Calculated properties

* AgGa2AsSe2 (I-4m2): LDA lowest optical phonon at the zone centre (negative if imaginary) 37.14 cm⁻¹
* Cu₂Al₇ (P-31m): optB88-vdW (remark: doubtful) density of states within about 0.2 eV of the Fermi level 0.318 states/eV per atom
* NbPt₂ (P6/mmm), P = 12 GPa: HSE06 density of states within about 0.2 eV of the Fermi level 0.896 states/eV per atom, mean Fermi velocity 5.615 10⁵ m/s
* HfMoCu (P4/nmm): HSE06 lowest optical phonon at the zone centre (negative if imaginary) 73.42 cm⁻¹
* LaIrGeN (P4/nmm): TM volume 17.2 Å³ per atom
* SrPdP (I4₁md), uniaxial strain ε = -1.5% along [100]: PBEsol+DMFT largest lasting moment of a d shell in the paramagnet 0.031 μB, largest instantaneous moment of a d shell 0.670 μB, mass enhancement of the quasiparticles 1.018
* 3R-MoS₂, uniaxial strain ε = +1% along [0001]: rev-vdW-DF2 energy relative to the unstrained cell 0.094 meV/atom, uniaxial stress, positive in tension 0.429 GPa
* MnW₃V₈ (P-4m2): AM05 density of states within about 0.4 eV of the Fermi level 0.821 states/eV per atom, spin polarisation near the Fermi level 29.65 %, largest spin moment on one atom 2.438 μB
* SrCa₃Hg₂Ge₂ (P-4m2): LDA volume 24.3 Å³ per atom
* Ca₃AgGa₂ (P4/mmm): MACE-MPA-0 (machine-learned potential) shear modulus (Hill average) 24.15 GPa, Young's modulus (Hill average) 58.51 GPa, elastic constant C11 58.65 GPa, elastic constant C12 20.28 GPa, elastic constant C13 23.01 GPa, elastic constant C33 53.93 GPa
* HgMg₄Se₄Te (Imm2): PBEsol lowest optical phonon at the zone centre (negative if imaginary) 26.89 cm⁻¹
* Ti₄IrRh₃Sb₄ (P-43m): r2SCAN volume 19.1 Å³ per atom
* K₂CaCl₄ (C2/m): PBEsol energy of formation -2.20 eV per atom
* CdMg₃S₃Se (Pmm2): r2SCAN hole mass (harmonic mean over directions) 0.641 m_e
* Rb2Li2PtO4 (C2/m): r2SCAN mean distance from the Rb site to its 8 nearest neighbours 2.921 Å
* LuBr₂I (Cmcm): PBEsol transverse speed of sound in a polycrystal 1.084 km/s, elastic Debye temperature 115.0 K
* SiBr₂Cl (C2/m), P = 1 GPa: MACE-MPA-0+D3(BJ) (machine-learned potential) lowest optical phonon at the zone centre (negative if imaginary) 28.05 cm⁻¹
* Nb₂RuNi (P4/mmm): MS-PBEl density of states within about 0.2 eV of the Fermi level 0.862 states/eV per atom, mean Fermi velocity 5.079 10⁵ m/s
* AgCu₂Al (P-6m2): PET-OMAD-S (machine-learned potential) bulk modulus 122 GPa
* LiInAs (P-3m1): r2SCAN calculated smallest direct gap 0.287 eV
* LuAg2GaS4 (I-4): r2SCAN+D3(BJ)-ATM mean electron mass 0.29 electron masses
* In₂GaAl₂Sb₅ (I-4m2): SevenNet-l3i5 (machine-learned potential) energy of formation -0.14 eV per atom
* Mg2ScSn (P4/mmm): LDA lowest optical phonon at the zone centre (negative if imaginary) 147.0 cm⁻¹
* Sr₂Rh (Fm-3m): r2SCAN (remark: without LO-TO splitting) top optical phonon 125 cm⁻¹